Task: estimate the DFT-PBEsol result for BaCa2Zn2In2 (R-3m, No. 166).
Answer: ΔEf -0.33 eV per atom

Task: estimate the DFT (r2SCAN) result for NbGeO4 (P-421m) (2 + 2 superlattice).
Answer: ΔEf -2.27 eV per atom

Q: What does DFT (r2SCAN) give for TiCo2Rh (P4/mmm, No. 123)?
A: The ΔEf is -0.27 eV per atom.

Q: What does RPA@r2SCAN give for Zn2C (Fm-3m, No. 225) (remark: doubtful: it includes the strain energy of another functional's geometry)?
A: The ΔEf is 0.56 eV per atom.

Task: estimate the DFT (r2SCAN) result for TaTiSi2 (Pmc21, No. 26) (superlattice period 2 + 2).
Answer: ΔEf -0.63 eV per atom

Task: estimate the HSE06+D3(BJ) result for HfZrTi2Te8 (P2/m) (1 + 1 superlattice) (remark: doubtful: it includes the strain energy of another functional's geometry).
Answer: ΔEf -0.88 eV per atom

Q: What does DFT (LDA) give for TaMnO2F4 (P4/mmm, No. 123) (superlattice period 1 + 1) (remark: doubtful: it includes the strain energy of another functional's geometry)?
A: The ΔEf is -2.75 eV per atom.

Q: What does DFT (r2SCAN) give for orthorhombic perovskite RbNbO3?
A: The ΔEf is -2.75 eV per atom.

Q: What does r2SCAN+rVV10 give for Mo2CoCu (Pmm2)?
A: The ΔEf is 0.22 eV per atom.

Q: What does DFT-PBEsol give for YLuAg2Te4 (P-3m1) (1 + 1 superlattice)?
A: The ΔEf is -0.86 eV per atom.

Q: What does MS-B86bl give for PtMn2Ni2 (P4/m, No. 83) (superlattice period 1 + 1)?
A: The ΔEf is -0.29 eV per atom.

When TaSi2 (P6222) is measured, the formation enthalpy is -27.9 kcal/mol (298 K).
Q: What does BLYP give for TaSi2 (I4/mmm, No. 139) (remark: doubtful: it includes the strain energy of another functional's geometry)?
A: The ΔEf is -0.02 eV per atom.

Task: estimate the PET-OMat-S (machine-learned potential) result for HgIn2S4 (I-4).
Answer: ΔEf -0.45 eV per atom

Task: estimate the DFT (r2SCAN) result for Sr2FeCuO4 (Amm2, No. 38) (superlattice period 1 + 1).
Answer: ΔEf -2.06 eV per atom

Task: estimate the SOGGA result for Cr2Mn3Al (P4/mmm, No. 123).
Answer: ΔEf -0.16 eV per atom

Task: estimate the PET-OMat-S (machine-learned potential) result for ordered Fe2CoSi0.5Ge0.5 (P-4m2, No. 115) (superlattice period 1 + 1).
Answer: ΔEf -0.27 eV per atom